Crystal, Symmetry, Case, Functional, Remark, Defect formation energy [eV]
Fe6Al2B, "P-62m, No. 189", "neutral vacancy on the iron sublattice (13-fold site), 27-atom host supercell, chemical potentials taken from the elemental phases", r2SCAN meta-GGA, -, 1.57
Y8Si3PTe4, R-3m, "neutral Si interstitial, 32-atom cell, from the pure elements", r2SCAN meta-GGA, -, 2.47
KCN4HO5, "Cc, No. 9", "neutral vacancy on the nitrogen sublattice (site 3 of 4), 24-atom host supercell, chemical potentials taken from the elemental phases", vdW-DF2, -, 1.40
YNiZn11, "P-1, No. 2", "neutral nickel antisite on the zinc site (next to 10 Zn), 26-atom host supercell, chemical potentials taken from the elemental phases", r2SCAN+rVV10, doubtful: it includes the strain energy of another functional's geometry, -0.34
WPd2Ag, "P4/mmm, No. 123", "neutral silver antisite on the palladium site, 32-atom host supercell, chemical potentials taken from the elemental phases", r2SCAN meta-GGA, -, 0.96
InGa4AsSb4, "Cm, No. 8", "neutral arsenic interstitial, 30-atom host supercell, chemical potentials taken from the elemental phases", HSE06 hybrid DFT, doubtful: it includes the strain energy of another functional's geometry, 2.99
ScNi8Au3, R3m, "neutral Au vacancy (next to 1 Au, 12 Ni and 3 Sc), 36-atom cell, from the pure elements", DFT (PBEsol), -, 2.30
MgY2Ag5, I4/mmm, "neutral Ag vacancy (next to 8 Ag, 2 Mg and 4 Y), 32-atom cell, from the pure elements", r2SCAN+D3(BJ), doubtful: it includes the strain energy of another functional's geometry, 1.12
HfPtGe, "Pnma, No. 62", "neutral vacancy on the germanium sublattice, 24-atom host supercell, chemical potentials taken from the elemental phases", PET-MAD-S 1.6 (machine-learned potential), -, 1.54
Sn2Ge5Se2Te5, "Cm, No. 8", "neutral tin antisite on the germanium site (site 4 of 5), 42-atom host supercell, chemical potentials taken from the elemental phases", PET-MAD-S 1.6 (machine-learned potential), -, -0.38
SnPt3SSe7, "P3m1, No. 156", "neutral vacancy on the selenium sublattice (site 5 of 7), 48-atom host supercell, chemical potentials taken from the elemental phases", rVV10, -, 1.91
Nb2IrSi2, "C2/m, No. 12", "neutral hydrogen at an interstitial site, 30-atom host supercell, chemical potentials taken from the elemental phases", HSE06 hybrid DFT, doubtful: it includes the strain energy of another functional's geometry, 0.10